{"formula": "CoAg4", "sg": "Ibam, orthorhombic", "xc": "PET-OMat-S (machine-learned potential)", "formation energy [eV per atom]": 0.24}
{"formula": "HgCd2MgSe4", "sg": "P3m1, trigonal", "xc": "DFT (LDA)", "formation energy [eV per atom]": -0.63}
{"formula": "Ni8Sb2P", "sg": "C2/m, monoclinic", "xc": "PET-OMat-S (machine-learned potential)", "formation energy [eV per atom]": -0.22}
{"formula": "AlCu4Ag2", "sg": "Imm2, orthorhombic", "xc": "DFT-PBEsol", "formation energy [eV per atom]": -0.01}
{"formula": "Pt3NiTe4", "sg": "Fmmm, orthorhombic", "xc": "DFT-PBEsol", "formation energy [eV per atom]": -0.14}
{"formula": "V4IrNi3", "sg": "R-3m", "xc": "DFT-PBEsol", "formation energy [eV per atom]": -0.13}
{"formula": "Zn2PbTl2S4", "sg": "C2/m, monoclinic", "xc": "DFT-PBEsol", "formation energy [eV per atom]": -0.52}
{"formula": "FeCuCaGe2", "sg": "I-4m2, tetragonal", "xc": "PET-OMat-S (machine-learned potential)", "remark": "not the ground state", "formation energy [eV per atom]": -0.32}
{"formula": "cubic TiSnO3", "case": "initialized in Pm-3m symmetry", "xc": "WC", "formation energy [eV per atom]": -2.29}
{"formula": "RuNbSc", "sg": "Pmmm, orthorhombic", "xc": "DFT (LDA)", "remark": "doubtful: it includes the strain energy of another functional's geometry", "formation energy [eV per atom]": -0.25}
{"formula": "NbZrC2", "sg": "P4/mmm, tetragonal", "xc": "DFT (r2SCAN)", "formation energy [eV per atom]": -0.88}
{"formula": "VTaHf2S8", "sg": "P3m1, trigonal", "xc": "DFT (r2SCAN)", "remark": "doubtful: it includes the strain energy of another functional's geometry", "formation energy [eV per atom]": -1.42}
{"formula": "Zr2FeRh", "sg": "Cmmm", "xc": "DFT-PBEsol", "formation energy [eV per atom]": -0.51}
{"formula": "Al4Au2Pd", "sg": "R-3m, rhombohedral", "xc": "hybrid DFT (HSE06)", "remark": "doubtful: it includes the strain energy of another functional's geometry", "formation energy [eV per atom]": -0.47}
{"formula": "HfCo8", "sg": "I4/mmm", "xc": "DFT-PBEsol", "formation energy [eV per atom]": -0.06}
{"formula": "Ru6AgRh", "sg": "P2/m, monoclinic", "xc": "MACE-MPA-0 (machine-learned potential)", "formation energy [eV per atom]": 0.24}
{"formula": "BiSbTe3", "sg": "R3m, rhombohedral", "xc": "MS-PBEl", "remark": "doubtful: it relaxed to a cell whose proportions differ from the given one's by over 8%", "formation energy [eV per atom]": 0.01}
{"formula": "Mo6NbTa2", "sg": "C2/m, monoclinic", "xc": "PET-OMat-S (machine-learned potential)", "formation energy [eV per atom]": -0.10}
{"formula": "InCu7", "sg": "Fm-3m, cubic", "xc": "rVV10", "remark": "doubtful: it includes the strain energy of another functional's geometry", "formation energy [eV per atom]": 0.08}
{"formula": "InAlW2S8", "sg": "Cm, monoclinic", "xc": "DFT (r2SCAN)", "formation energy [eV per atom]": -0.67}
{"formula": "SnGe5S3Te3", "sg": "Cm", "xc": "PET-OMat-S (machine-learned potential)", "formation energy [eV per atom]": -0.17}
{"formula": "Sn6S2OTe3", "sg": "C2/m, monoclinic", "xc": "DFT-PBEsol", "formation energy [eV per atom]": -0.39}
{"formula": "BaBF5", "sg": "Pmn21", "xc": "WC", "formation energy [eV per atom]": -3.50}
{"formula": "RuPdEuGe2", "sg": "I-4m2, tetragonal", "xc": "MACE-MPA-0 (machine-learned potential)", "formation energy [eV per atom]": -0.66}